Within DFT-r2SCAN, a neutral zirconium antisite on the indium site in Y3In3ZrTe8 (R-3m) (30-atom host supercell) (remark: doubtful: the moment doesn't fit the electron count, so bands are partly filled on this k-mesh) is found to have a calculated occupied-unoccupied gap of 0.000 eV.
Within DFT-PBEsol, a neutral missing oxygen atom in NaLuPd6O8 (Pm-3) (32-atom host supercell) is found to have a calculated occupied-unoccupied gap of 0.000 eV.
Within DFT-HSE06, In4GaAs4Sb (Cm) is found to have a calculated occupied-unoccupied gap of 0.180 eV.
A substitutional bismuth impurity at the phosphorus site in HgAsP (P3m1) (on 1 of 9 sublattice sites) was studied in HSE06+D3(BJ), where its calculated occupied-unoccupied gap equals 0.162 eV.
A substitutional fluorine impurity at the oxygen site (site 2 of 4) in ZrVO4 (C2/m) (12.5% F doping) was studied in DFT-PBEsol, where its calculated occupied-unoccupied gap equals 0.000 eV.
Sb substituting for Pd in K2PdS2 (Immm) (1 in 7) was studied in DFT-PBEsol, where its calculated occupied-unoccupied gap equals 0.343 eV.
Within DFT-HSE06, a neutral N vacancy (site 1 of 7) in Al8N7P (Cm) (32-atom cell) is found to have a calculated occupied-unoccupied gap of 0.000 eV.
A substitutional vanadium impurity at the tin site in rhombohedral CdSnO3 (on 1 of 8 sublattice sites) was studied in DD-RSH-CAM, where its calculated occupied-unoccupied gap equals 3.748 eV, its total spin moment per cell equals 1 μB and its maximum local spin moment equals 0.892 μB.
Within DFT-HSE06, a substitutional beryllium impurity at the tin site in rutile SnO2 (on 1 of 16 sublattice sites) is found to have a calculated occupied-unoccupied gap of 1.931 eV.
The neutral fluorine interstitial in double perovskite Ca2OsInO6 (40-atom host supercell) was studied in B3LYP (remark: not the ground state), where its calculated occupied-unoccupied gap equals 1.090 eV, its total spin moment per cell equals 11 μB and its maximum local spin moment equals 1.624 μB.
A substitutional tungsten impurity at the copper site in 2H delafossite YCuO2 (on 1 of 8 sublattice sites) was studied in HLE17, where its calculated occupied-unoccupied gap equals 0.000 eV.
A neutral sodium antisite on the tin site (site 1 of 2) in ordered Na0.5Li0.5SnBr3 (R3) (30-atom host supercell) was studied in LC-ωPBE, where its calculated occupied-unoccupied gap equals 4.127 eV and its maximum local spin moment equals 0.274 μB.
Al substituting for Ga (site 4 of 4) in Ga6AsSb5 (R3) (1 in 12) was studied in DFT-PBEsol, where its calculated occupied-unoccupied gap equals 0.000 eV.
A substitutional sodium impurity at the calcium site in SrCaPb (Pnma) (25% Na doping) was studied in BEEF-vdW, where its calculated occupied-unoccupied gap equals 0.000 eV.
Within DFT-HSE06, a substitutional germanium impurity at the indium site (site 2 of 6) in ordered In0.75Ga0.25As0.875Sb0.125 (Cm) (on 1 of 18 sublattice sites) is found to have a calculated occupied-unoccupied gap of 0.000 eV.
Sb substituting for S in Li2PbSnS2Se2 (C2) (1 in 8) was studied in optB88-vdW, where its calculated occupied-unoccupied gap equals 0.197 eV.
Within DD-RSH-CAM, a neutral Au vacancy in Cs3Au2I (P4/mmm) (24-atom cell) is found to have a calculated occupied-unoccupied gap of 0.000 eV.
A substitutional rhenium impurity at the antimony site (next to 6 Se) in Sb2Se2Te (R3m) (on 1 of 14 sublattice sites) was studied in HISS, where its calculated occupied-unoccupied gap equals 0.185 eV, its total spin moment per cell equals 2 μB and its maximum local spin moment equals 1.463 μB.
A neutral missing selenium atom (next to 6 In) in In2Bi2Se5 (P-3m1) (36-atom host supercell) was studied in r2SCAN+D3(BJ), where its calculated occupied-unoccupied gap equals 0.000 eV.
Within BLYP+D3, a substitutional bismuth impurity at the antimony site (site 1 of 2) in In7P2As2Sb3 (I-4m2) (on 1 of 6 sublattice sites) is found to have a calculated occupied-unoccupied gap of 0.000 eV.
Within DFT-PBEsol, a neutral tellurium antisite on the mercury site (next to 4 Se) in ordered Mg0.25Hg0.75Se0.5Te0.5 (Pmm2) (32-atom host supercell) is found to have a calculated occupied-unoccupied gap of 0.098 eV.
A substitutional cadmium impurity at the aluminum site in Ga5AlP2Sb4 (P3m1) (on 1 of 4 sublattice sites) was studied in SCAN+rVV10, where its calculated occupied-unoccupied gap equals 0.000 eV.
A substitutional tin impurity at the phosphorus site (next to 3 Al and 1 Ga) in Ga2AlPSb2 (P1) (on 1 of 6 sublattice sites) was studied in DFT-PBEsol, where its calculated occupied-unoccupied gap equals 0.000 eV.
A substitutional lead impurity at the gallium site in In2GaN3 (Cc) (on 1 of 6 sublattice sites) was studied in DFT-PBEsol, where its calculated occupied-unoccupied gap equals 0.000 eV.
Within DFT-PBEsol, Ge6S3SeTe2 (P1) is found to have a calculated occupied-unoccupied gap of 0.117 eV.
A substitutional bismuth impurity at the tin site in PbSn2Se2Te (P2_1) (on 1 of 8 sublattice sites) was studied in r2SCAN+SOC, where its calculated occupied-unoccupied gap equals 0.000 eV.
Within DFT-PBEsol, Sr6SiSn2 (P31m) is found to have a calculated occupied-unoccupied gap of 0.000 eV.
Within LDA (VWN), a substitutional zinc impurity at the lead site in α-PbO2 (Pbcn) (on 1 of 8 sublattice sites) is found to have a calculated occupied-unoccupied gap of 0.000 eV.
Within DFT-PBEsol, a substitutional selenium impurity at the boron site in low-pressure Mg3BN3 (25% Se doping) is found to have a calculated occupied-unoccupied gap of 0.000 eV.
A substitutional vanadium impurity at the molybdenum site in 2H-MoSe2 (P6_3/mmc) (12.5% V doping) was studied in HSE06+D3(BJ), where its calculated occupied-unoccupied gap equals 0.000 eV.
Within DFT-PBEsol, a substitutional gold impurity at the gallium site in chalcopyrite CuGaTe2 (I-42d) (on 1 of 8 sublattice sites) is found to have a calculated occupied-unoccupied gap of 0.000 eV.
Within DFT-r2SCAN, a neutral C-on-Si antisite (site 3 of 7) in Si13C (Imm2) (28-atom cell) is found to have a calculated occupied-unoccupied gap of 0.145 eV.